Calculated properties

According to r²SCAN, Pd<sub>3</sub>Ni<sub>4</sub> (Imm2, no. 44) (moments aligned ferromagnetically) has a density of states within about 0.4 eV of the Fermi level of 1.072 states/eV per atom, a spin polarisation near the Fermi level of -72.65 % and a largest spin moment on one atom of 0.926 μB.

At the r²SCAN level, Ca<sub>2</sub>CrP<sub>3</sub> (P-1, no. 2) shows a bulk modulus of 52 GPa.

At the r²SCAN level, Au<sub>2</sub>Cu<sub>2</sub>SnBi (Cmcm, no. 63) shows a calculated band gap of 0.00 eV.

According to PBE0, As<sub>2</sub>S<sub>3</sub> (P-1, no. 2) ((001)-plane biaxial strain: -1%) has a calculated smallest direct gap of 3.744 eV. Experimentally, unstrained As2S3 (phase not stated) has a smallest direct gap of 2.9 eV (single crystal, optical absorption and reflectivity).

At the PBEsol level, TiFe<sub>3</sub>Cd<sub>2</sub> (P4/mmm, no. 123) (lattice parameters set to TiFe<sub>3</sub>Al<sub>2</sub> values) shows a mean distance to the nearest neighbour of 2.467 Å and a mean distance from the Cd site to its 8 nearest neighbours of 2.545 Å.

At the GW (G₀W₀@r2SCAN) level, Zr<sub>3</sub>S<sub>5</sub>Se (R3, no. 146) shows a calculated smallest direct gap of 2.306 eV.

At the PBEsol level, Fe<sub>6</sub>CoPd<sub>2</sub>Ni<sub>3</sub> (P4mm, no. 99) shows a calculated band gap of 0.00 eV.

At the LDA level, Ba<sub>2</sub>IrO<sub>6</sub> (Fm-3m, no. 225) (remark: doubtful: it includes the strain energy of another functional's geometry) shows an energy of formation of -2.08 eV/atom.

According to HSE06+D3, C<sub>2</sub>N<sub>2</sub>Te<sub>2</sub> (P2<sub>1</sub>2<sub>1</sub>2<sub>1</sub>, no. 19) has a calculated smallest direct gap of 3.226 eV.

At the PBEsol level, Ni<sub>2</sub>N (Pbcn, no. 60) shows a bulk modulus of 238 GPa.

According to SevenNet-0 (machine-learned potential), GaB<sub>2</sub>NSb<sub>2</sub> (P3m1, no. 156) (remark: without LO-TO splitting) has a top optical phonon of 922 cm-1.

According to HSE06+D3(BJ), WHfS<sub>4</sub> (P-6m2, no. 187) (remark: doubtful: it includes the strain energy of another functional's geometry) has an energy of formation of -1.20 eV/atom.

At the revTPSS level, D019 MoIr<sub>3</sub> (uniaxial [1-100] strain of +3%) shows a density of states within about 0.2 eV of the Fermi level of 0.615 states/eV per atom, an energy relative to the unstrained cell of 20.80 meV/atom and a uniaxial stress, positive in tension of 15.38 GPa.

According to AM05, Nb2GaC MAX phase (P63/mmc) has a density of states within about 0.2 eV of the Fermi level of 0.436 states/eV per atom.

At the r2SCAN+SOC level, Sr<sub>2</sub>In<sub>6</sub>Sn (P-3m1, no. 164) shows an energy of formation of -0.40 eV/atom.

According to mBEEF, Rb<sub>3</sub>ErV<sub>2</sub>O<sub>8</sub> (P-3m1, no. 164) (lattice parameters set to K<sub>3</sub>ErV<sub>2</sub>O<sub>8</sub> values) has a largest spin moment on one atom of 2.776 μB.

According to PET-OMat-S (machine-learned potential), ordered Sn<sub>0.25</sub>Ge<sub>0.75</sub> (R3m, no. 160) has a volume of 27.0 Å³/atom.

According to HSE06, Ti<sub>2</sub>Mo<sub>2</sub>C<sub>3</sub> (R-3m, no. 166) (lattice parameters set to Zr<sub>2</sub>Mo<sub>2</sub>C<sub>3</sub> values) has a density of states within about 0.2 eV of the Fermi level of 0.449 states/eV per atom.

At the r2SCAN+D3(BJ) level, N<sub>2</sub>O (Pnma, no. 62) (external pressure of 2 GPa) shows a volume of 12.6 Å³/atom.

At the PET-OMat-S (machine-learned potential) level, Sc4FePd (P4/mmm) shows an energy of formation of -0.32 eV/atom.

At the v2-sregTM level, HfTiPt<sub>3</sub>Ni<sub>3</sub> (Fmmm, no. 69) (external pressure of 6 GPa) shows a density of states within about 0.4 eV of the Fermi level of 0.484 states/eV per atom.

According to PBEsol, Pb3Ge2SSe4 (R3m) (remark: doubtful: the gap is so narrow that the bands may be crossed or inverted) has a calculated band gap of 0.09 eV.

According to PBEsol, Ir<sub>3</sub>NiSi<sub>2</sub> (Ibam, no. 72) has a density of states within about 0.4 eV of the Fermi level of 0.667 states/eV per atom and an energy relative to the P-4m2 order of 13.38 meV/atom.

According to r²SCAN, Al₂GaInP₂SbAs (Cm) has a lattice constant a of 15.22 Å, a lattice constant b of 4.068 Å, a lattice constant c of 7.085 Å, a density of 4.245 g/cm³, a mean distance to the nearest neighbour of 2.468 Å and a β of the conventional cell of 117.6 °.